cubic PdCuAl2 [Fm-3m], (110) surface plane, 6.4 Å thick film by DFT-r2SCAN -> average nearest-neighbor distance 2.577 Å, separation of the film's two opposite outermost atomic planes 4.319 Å, minimum distance between any two atoms 2.548 Å
trigonal Ti2AgAl3 [P3m1], substitutional hafnium on the titanium site (site 2 of 2), substitution level 1/8 by DFT-HSE06 -> substitution energy E_sub 0.24 eV
Zr6VTe2 [P-62m] by DFT-r2SCAN -> density of states N(E) averaged over approximately EF ± 0.4 eV 0.832 states/eV per atom
tetragonal Co4Ni5 [I4/mmm] by r²SCAN+rVV10 (remark: doubtful: it includes the strain energy of another functional's geometry) -> enthalpy of formation -0.01 eV atom⁻¹
trigonal Sn5Te7 [P-3m1], substitutional antimony on the tin site (site 3 of 3), 20% Sb-doped by MVS -> density of states N(E) averaged over approximately EF ± 0.4 eV 0.410 states/eV per atom
hexagonal LiO [P63/mmc], substitutional lead on the lithium site (site 1 of 2), substitution level 1/36 by DFT-HSE06 (remark: doubtful: the run may have ended in a false, metastable or unconverged electronic or spin state) -> calculated occupied-unoccupied gap 0.000 eV
trigonal La2Pd6Al [P-3m1] by PET-OMat-S (machine-learned potential) -> Hill shear modulus 34.96 GPa, Young's modulus E in the Hill approximation 94.17 GPa, second-order elastic constant C11 168.8 GPa, second-order elastic constant C12 68.80 GPa, second-order elastic constant C13 78.32 GPa, second-order elastic constant C33 135.4 GPa
Sr2AgZn [P4/mmm] by OFR2 -> calculated energy band gap 0.00 eV
monoclinic Mg3ZnO4 [Cm], substitutional sodium on the magnesium site (site 1 of 3), substitution level 1/12 by DFT-PBEsol -> substitution energy E_sub 4.57 eV
trigonal Al2BP2As [P3m1], substitutional silicon on the arsenic site (next to 4 Al), substitution level 1/8 by DFT-r2SCAN -> lattice constant a 3.692 Å, length of lattice vector c 18.63 Å, ⟨d⟩ from the doped site to its 4 NNs 2.382 Å, atomic volume change ΔΩ/Ω0 -0.272 %
orthorhombic Cd2HgSeTe2 [Cmc21], (010) surface plane, 3.9 Å thick film by DFT-r2SCAN -> ionization energy 5.54 eV
monoclinic Ge2SnClF7 [Cm] by r²SCAN+rVV10 -> average nearest-neighbor distance for fluorine atoms 1.961 Å, average nearest-neighbor distance for chlorine atoms 2.372 Å
Y6AsBi5 [C2/m] by DFT-PBEsol -> calculated energy band gap 0.00 eV
monoclinic Mg3CdZn2Se6 [Cm], neutral vacancy on the magnesium sublattice (site 2 of 3), supercell of 36 atoms by PBEsol+SOC (remark: doubtful: the moment doesn't fit the electron count, so bands are partly filled on this k-mesh) -> net μ_spin per cell 1.49 Bohr magnetons, largest on-site spin moment 0.191 Bohr magnetons, largest orbital moment magnitude on any atom 0.019 Bohr magnetons
NiSn2 [Pnma], (100) surface, 10.1 Å film by DFT-r2SCAN -> density of states N(E) averaged over approximately EF ± 0.2 eV 0.587 states/eV per atom
tetragonal CaZrCu2 [P4/mmm], neutral calcium-on-zirconium antisite, supercell of 32 atoms by DFT-HSE06 -> density of states N(E) averaged over approximately EF ± 0.4 eV 0.600 states/eV per atom
orthorhombic Fe5CoPt4 [Pmmm], (110) surface plane, 4.3 Å thick film by DFT-r2SCAN -> density of states N(E) averaged over approximately EF ± 0.2 eV 0.787 states/eV per atom, spin polarisation near the Fermi level -54.44 %, largest on-site spin moment 3.483 Bohr magnetons
cubic RhPdNiAl [F-43m], neutral palladium-on-aluminum antisite, supercell of 32 atoms by DFT (LDA) -> density of states N(E) averaged over approximately EF ± 0.4 eV 1.276 states/eV per atom, spin polarisation near the Fermi level -33.24 %, largest on-site spin moment 0.580 Bohr magnetons
rhombohedral Sc2PBi [R3m], (11-20) surface plane, 7.4 Å thick film by MS0 -> density of states N(E) averaged over approximately EF ± 0.2 eV 0.575 states/eV per atom
tetragonal MnAu2Ag [I-4m2] by DFT-r2SCAN -> lattice constant a 4.033 Å, length of lattice vector c 8.307 Å, crystallographic density Dx 13.68 g/cc, average nearest-neighbor distance 2.852 Å, minimum distance between any two atoms 2.852 Å
tetragonal Ni7GaP2 [I4/mmm], neutral vacancy on the nickel sublattice (10-fold site), 50-atom supercell, referenced to the pure elements by MACE-MPA-0 (machine-learned potential) -> ΔEf 0.88 eV
NbFeSe2 [P21/c], sheet, 2 layers by rVV10 -> cleaving energy 0.48 J/m^2
orthorhombic YNiGa [Pnma] by DFT-r2SCAN -> density of states N(E) averaged over approximately EF ± 0.4 eV 0.648 states/eV per atom
MgTiO3 [P-1], (010) surface, 9.7 Å film by DFT-HSE06 -> calculated energy band gap 5.10 eV; vs observed: bulk MgTiO3 (R-3): band gap 3.7 eV (298 K)
triclinic BaAg2Bi2 [P-1], substitutional indium on the silver site (6-fold site), substitution level 1/12 by DFT-HSE06 -> density of states N(E) averaged over approximately EF ± 0.4 eV 0.183 states/eV per atom
trigonal TiSnPt2S8 [P3m1], neutral native tin interstitial, 36-atom supercell, referenced to the pure elements by rVV10 -> ΔEf 0.35 eV
tetragonal NbNi4Al5 [P4/mmm] by DFT-PBEsol -> density of states N(E) averaged over approximately EF ± 0.4 eV 0.426 states/eV per atom
tetragonal SiS2 [I-42d], substitutional germanium on the silicon site, substitution level 1/16 by DFT-r2SCAN -> substitution energy E_sub 1.02 eV
tetragonal ZrTi5C6 [P4/mmm], neutral vacancy on the carbon sublattice (site 3 of 4), 48-atom supercell, referenced to the pure elements by SevenNet-0 (machine-learned potential) -> ΔEf 0.61 eV
orthorhombic GaAlNAs [Pmn21], (110) surface plane, 12.6 Å thick film by DFT-PBEsol -> electron affinity (EA) 5.15 eV
Ag5In2Sn2 [P-1], (010) surface, 15.2 Å film by DFT-HSE06 -> calculated energy band gap 0.00 eV
In2Ga3AsSb4 [Imm2], (100) surface, 6.6 Å film by DFT-HSE06 -> electron affinity (EA) 4.38 eV